DFT results

| Compound | Space group | Case | Theory | Lowest zone-centre optic mode frequency (negative when imaginary) [1/cm] |
|---|---|---|---|---|
| trigonal SiSe$_{2}$ | P3$_{1}$21 | biaxially strained by +1% in the (0001) plane | DFT (PBEsol) | 27.85 |